First-principles data

* HfTa2Pt2S10 (space group P-1, No. 2), neutral Pt self-interstitial, 30-atom simulation cell, with respect to the elemental phases: r2SCAN+D3(BJ)+SOC (remark: doubtful: it includes the strain energy of another functional's geometry) formation energy E_f 0.95 eV
* ordered Si0.5Ge0.5 (space group P-6m2, No. 187), (0001) surface, slab thickness 19.3 Å, H-passivated: HSE06@PBE valence band maximum below the vacuum level 4.56 eV